Computed values

1. Ta3Si in I4/mmm: HSE06 hybrid DFT (remark: doubtful: it includes the strain energy of another functional's geometry) formation energy -0.14 eV/atom [measured: Ta3Si (P42/n): formation enthalpy = -36.9 kcal/mol (298 K)]